Simulation summary

compound & symmetry & case & theory & remark & result \\
\hline
bixbyite In2O3 & Ia-3 & P on In's site, in its lowest form at each charge & r²SCAN & not checked against measurements & relaxation volume ΔV$_{rel}$ of the +2 charge state, Fermi energy at the valence band edge -2.8 Å³; relaxation volume in charge state +2 with the Fermi level at the conduction band minimum 8.0 Å³; minimum dE_f/dε over defect orientations for biaxial tensile strain in the (001) plane, q = +2, E$_F$ at the VBM -36 meV/%; biaxial strain coefficient of the defect formation energy ((001) plane, tensile positive), highest value over all orientations, charge state +2, Fermi energy at the valence-band edge 67 meV/%; lowest slope of formation energy vs. tensile strain among defect orientations, uniaxial stress along [110], charge +2, Fermi level at the valence band maximum -64 meV/%; maximum strain derivative of the defect formation energy over orientations, uniaxial tension along [110], charge state +2, Fermi level at the VBM 39 meV/% \\
non-crystalline In-Zn oxide of metal composition In:Zn = 1:3 & - & Zn atom (bonded to 4 O; 2.73 Å from the defect) at an O vacancy holding one H (charge +1; as H on metal; the missing O was bonded to 2 In and 2 Zn; nearest metals In at 2.1 Å, Zn at 2.2 Å, In at 2.5 Å, Zn at 2.7 Å and Zn at 2.7 Å) & LAK on r2SCAN geometries & such values missed their lab check; a learned potential made the glass & ⁶⁷Zn quadrupole coupling constant (C_Q) 18.0 MHz \\
SiGe (F-43m) with Sb on 1.56% of the Ge sites (3.7×10²⁰ cm⁻³) & - & ordered alloy, periodic array of neutral dopants, at the undoped r2SCAN lattice, no spin-orbit coupling & r²SCAN & the same calculation in HSE06 missed its lab check & Fermi level position above the VBM 0.909 eV; optical (conductivity) effective mass of electrons 0.334 m_e; ω$_p$ (unscreened) 1.23 eV \\
baddeleyite (ZrO$_2$) & - & zirconium-site rhodium, μ$_{tot}$(q = -4) = 1 μB, μ$_{tot}$(q = -5) = 0 μB, q = -4 in a metastable atomic configuration & HSE & one charge is never the lowest (negative U); it has rearranged away from the named sites; such energies were too low in their lab check & vertical defect-to-conduction-band transition energy, initial charge -5 1.86 eV \\
LaIrGe3 & I4mm & r2SCAN structure & r2SCAN + Boltzmann transport with a constant mean free path & this method missed its lab check; the bands' parts of the mean Hall coefficient nearly cancel, so unequal scattering could change even its sign & 1/(e·abs(mean R$_H$)) at 295 K 3.85 ×10²² cm⁻³; μ$_H$(295 K) per nm of mean free path 0.741 cm² V⁻¹ s⁻¹ \\
InGaZnO$_4$ quenched into the amorphous state at 3 K ps⁻¹ & - & O atom (bonded to 2 In and 2 Zn; 3.82 Å from the defect) at interstitial H (charge -1; as H on metal; nearest metals Zn at 1.5 Å, Ga at 2.5 Å, Ga at 2.7 Å, In at 2.9 Å and Ga at 3.0 Å) & LAK on r2SCAN geometries & such values missed their lab check; a learned potential made the glass; usually not the lowest form at this charge; includes a lasting rearrangement of the glass & oxygen-17 quadrupolar coupling C_Q -1.59 MHz \\
O3 adsorbed on bare β-Mo2N(001) & - & coverage 0.69 per nm², intact & r2SCAN+rVV10 & this method missed its lab check; the surface is metastable, as it has a lower form; at best metastable, as a reacted form is lower in r2SCAN+rVV10 & ΔE$_{ads}$ (negative means binding) -5.32 eV \\
Si dangling bond back-bonded to three N atoms near the interface of Si$_3$N$_4$ on the polar faces of GaN & - & 5.1 Å into the amorphous Si3N4 from interface 2, the N face, (000-1), of GaN against Si3N4, total charge 0, reaction: among the atoms of Si-H + NH3, a step that breaks Si-H, Si-H and N-H and forms Si-H, Si-H and H-N & HISS & one path at one site in one model; a more direct path may be much lower; not checked against measurements & barrier for the forward reaction 1.81 eV; activation energy for the reverse reaction, E$_a$,r 1.81 eV \\
gas-phase reaction TaF4(OSiMe3) → TaF4 + OSiMe3 & - & - & ωB97M-V//PBE0-D3(BJ) & not checked against measurements & BDE at 298 K 517.7 kJ mol⁻¹; reaction Gibbs energy, Δ$_r$G, at T = 298 K and p = 1 bar 467 kJ mol⁻¹; reaction Gibbs energy, Δ$_r$G, at T = 500 K and p = 1 bar 430 kJ mol⁻¹; reaction Gibbs energy, Δ$_r$G, at T = 700 K and p = 1 bar 392 kJ mol⁻¹ \\
scandium-doped Hf$_{0.5}$Zr$_{0.5}$O$_2$ in the polar Pca2_1 phase, Sc on 6.25% of cation sites with compensating V_O on 1.56% of O sites & - & one Hf$_{15}$Zr$_{15}$Sc$_2$O$_{63}$ quasi-random supercell as a single-domain (111) film, equibiaxial strain of +1%, Voigt axes set with 1 on the long axis and 3 on the polarization vector counted from the fluorite structure & DFT-LDA & not checked against measurements & piezoelectric constant e$_{33}$ -1.22 C m⁻²; piezoelectric constant e$_{31}$ -1.15 C m⁻²; piezoelectric constant e$_{32}$ -1.40 C m⁻²; piezoelectric constant e$_{15}$ -0.15 C m⁻²; piezoelectric constant e$_{24}$ 0.77 C m⁻² \\
α-cristobalite SiO2(101) with 4.9 single silanols per nm² & - & band of the bend of OH bonded to Si (mixed with the Si-O stretch of OH bonded to Si; the lower in wavenumber of 2 such; one mode per cell) at the reacting site before the step O-H* + HfBr4 → O-HfBr3* + HBr, 1.6 nm² cell & rev-vdW-DF2 & not checked against measurements & per-cell infrared absorption intensity for light polarized normal to the surface 200 km/mol \\
Ru(0001), with a quarter layer of O in hcp hollows (2×2) & - & surface Ru atom (bonded to O and 9 Ru, and to Cl of the adsorbate; 1.1 Å below the adsorbate-free surface's top heavy atom; one of 2 alike) beside reacted SOCl2 (split into OS (on Ru) and 2 × Cl (on Ru)), coverage 0.99 per nm² & PBEsol ΔSCF on r2SCAN+rVV10 geometries & other products may be lower & binding energy E$_b$ of the ruthenium 3d5/2 level with respect to the Fermi energy after calibration to one experimental line 280.12 eV; Ru 3d5/2 core-level shift with respect to the substrate line 0.13 eV \\
Al(CH$_3$)$_2$F/NiAl(110) with mixed Al/Ni termination & - & - & rev-vdW-DF2 & - & d(Al_ads–Ni_surf), shortest 2.53 Å; nearest-neighbor distance from adsorbate Al to surface Al 2.98 Å; d(F_ads–Al_surf), shortest 1.86 Å; r$_{max}$(Al–C), adsorbate-internal bonds 1.98 Å; d(Al–F) in the adsorbate 1.86 Å \\
ZrO$_2$(s) & P21/c & etch reaction ZrO2(s) + 4 Hacac(g) → Zr(acac)4(g) + 2 H2O(g) & rev-vdW-DF2//r2SCAN+rVV10 & only r2SCAN+rVV10 has a lab check's verdict & overall reaction energy per removed atom 0.05 eV \\
W-doped nonpolar orthorhombic Hf$_{0.5}$Zr$_{0.5}$O$_2$ (Pbcn) with 6.25% W and 3.12% compensating vacancies, both as fractions of the cation sites & - & fully relaxed Zr$_{15}$Hf$_{14}$W$_2$O$_{64}$ supercell, one special quasi-random structure & HSE06 on r2SCAN+rVV10 geometries & not checked against measurements & energy relative to the polar orthorhombic Pca2_1 phase 18.8 meV per formula unit \\
bond scission in adsorbed SiH$_2$Cl$_2$ yielding SiH$_2$Cl* + Cl* on the Si/Ti-terminated (131) plane of the C54 polymorph of TiSi$_2$ (Miller indices for a < b < c) & - & - & r2SCAN+rVV10//rev-vdW-DF2 & not checked against measurements & ΔE of reaction with adsorbates at infinite separation -1.28 eV \\
hydrogen interstitial defect in amorphous In-Ga-Zn oxide of metal composition In:Ga:Zn = 1:1:2 & - & sample #5, 162 atoms & HISS & a learned potential made the glass; not checked against measurements & E$_c$ − E(+1/-1) between the ground-state sites of the two charge states (q = -1: hydride only) -0.53 eV; E$_{CBM}$ − ε(+1/-1), each charge state in its own ground-state site -0.52 eV \\
dissociative ionization of gaseous SiFI$_2$ into SiFI + I⁺ + 2 e⁻ by electron impact & - & - & CCSD(T)//ωB97X-D3(BJ) & not checked against measurements & thermodynamic threshold energy at 0 K 11.57 eV \\
a-InGaZnO (In:Ga:Zn = 3:1:2) & - & In atom (bonded to 6 O; 3.99 Å from the defect) at an O vacancy holding one H (charge -1; as H on metal; the missing O was bonded to 3 In and 1 Zn; nearest metals Zn at 1.7 Å, In at 2.1 Å, In at 2.4 Å, In at 2.5 Å and In at 3.5 Å) & LAK on r2SCAN geometries & such values missed their lab check, which had only other elements; a learned potential made the glass; it may ionize in a larger cell; metals trap two of the electrons, and in HSE06 such forms are almost never as stable as charge +1 & indium-115 quadrupolar coupling C_Q 59 MHz \\
cubic Ir & Fm$\bar{3}$m & (111) CTB, ε$_{zz}$ = +3% (z ∥ plane normal), enthalpy at the corresponding fixed σ$_{zz}$ & RPBE on r2SCAN geometries & not checked against measurements & planar fault energy 149 mJ/m² \\
Ge dangling bond back-bonded to three Ge atoms near the HfO$_2$/Ge(001) interface & - & 0.7 Å into the Ge from interface 2, the lower (001) face of Ge against HfO2, total charge +1, reaction: Ge-H + H on an anion → bare Ge + H2 & HSE & one path at one site in one model; the end was held apart, and is no minimum; the H2 is bound to the site; not checked against measurements & energy of the final state relative to the initial state 2.43 eV \\
gas-phase reaction Sc(OMe)3 + H2O → Sc(OH)(OMe)2 + MeOH & - & - & PBE0-D3(BJ) & not checked against measurements; the saddle lies below the separated products; the reactants first form a complex; the barrier from the reactants' complex may be much higher & one-step activation enthalpy at 298 K relative to the separated reactants -71.8 kJ mol⁻¹; ΔS‡ (298 K, 1 bar), one step, relative to separated reactants -163 J/(mol K) \\
clean Cu(111) & - & surface Cu atom (bonded to 9 Cu, and to O of the adsorbate; 0.1 Å above the adsorbate-free surface's top heavy atom) beside intact adsorbed BuOH, at a coverage of 1.14/nm² & r2SCAN on r2SCAN+rVV10 geometries & - & Bader charge on Cu in the ground state 0.15 e; final-state partial charge on Cu from Bader analysis, including the charge of the core hole 0.65 e \\
tetragonal TiBaO$_3$ & - & titanium-site silicon & HSE & the perfect host is probably unstable at 0 K; the carriers may be the host's own; a charge may not be stable; the host's gap is unsure & charge-state transition level (0/2+) referenced to the VBM 0.74 eV; charge-state transition level (0/2+) under the CBM 2.62 eV \\
Σ3 [1$\bar{1}$0] tilt ATGB in fcc Al with (55$\bar{7}$) and ($\bar{1}$$\bar{1}$3) terminating planes & - & - & GGA-PBEsol & the same calculation in r2SCAN missed its lab check; a lower structure may exist & grain boundary formation energy 0.420 J/m^2 \\
monoclinic Hf$_{0.5}$Zr$_{0.5}$O$_2$ (P21/c) alloyed with La and W at 12.5% and 6.25% of the metal sites, respectively & - & fully relaxed Hf$_{13}$Zr$_{13}$La$_4$W$_2$O$_{64}$ supercell, one special quasi-random structure & r2SCAN+rVV10 & not checked against measurements; the monoclinic phase is strongly distorted & minimum pseudocubic lattice parameter 5.142 Å; intermediate pseudo-cubic cell parameter 5.211 Å; longest cell edge in the pseudocubic setting 5.466 Å \\
vacancy-compensated Sb-doped ZrO$_2$ in the antipolar Pbca structure, 18.8% Sb on cation sites, 4.69% V_O on O sites & - & fully relaxed Zr$_{26}$Sb$_6$O$_{61}$ supercell, one special quasi-random structure & r²SCAN & not checked against measurements; a more distorted form of the stress-free antipolar phase is lower & minimum pseudocubic lattice parameter 5.110 Å; intermediate pseudo-cubic cell parameter 5.151 Å; longest cell edge in the pseudocubic setting 5.308 Å \\
the aqueous cleavage of the Ge-O bond of Ge(GeH3)3-OGeH3 (a cluster model of germanium's native oxide) by OH⁻ & - & 3 further explicit waters, etchant at 1 mol/L, associative path & r2SCAN-D4/SMD//B3LYP-D4 & this method missed its lab check; rough, as its top isn't a saddle & Δ‡G at 25 °C (greatest increase from the reactants or any preceding local minimum) 34.1 kJ mol⁻¹; log₁₀(k$_{TST}$/s⁻¹) per bond (25 °C, [etchant] = 1 M) 6.8 \\
InAs & - & indium-site yttrium, charge state q = 0 & r²SCAN & - & d_Y–As (4 nearest As) 2.76 Å \\
antipolar orthorhombic Pbca ZrO$_2$ with a carbon cation fraction of 12.5% & - & fully relaxed Zr$_{28}$C$_4$O$_{64}$ supercell, one special quasi-random structure & r2SCAN+rVV10 & - & volume per cation 34.04 Å³ \\
Si$_2$ adsorbed on the Rh (111) facet & - & - & rev-vdW-DF2 & an adsorbate's atoms are at most weakly bonded to each other; some starts fell apart, so it may be short-lived & d(Si_ads–Rh_surf), shortest 2.31 Å; Si–Si bond length in the adsorbate 2.89 Å \\
bare TiN(100) surface & - & C atom (bonded to 2 F and C, and to Ti of the surface; one of 2 alike) of intact adsorbed hexafluorobutadiene, at a coverage of 0.86/nm² & PBEsol ΔSCF on r2SCAN+rVV10 geometries & its lab check passed, but had no case like this; partly dissociated, with a bond stretched by over 18%; at best metastable, as a reacted form is lower & binding energy E$_b$ of the carbon 1s level with respect to the Fermi energy after calibration to one experimental line 287.30 eV \\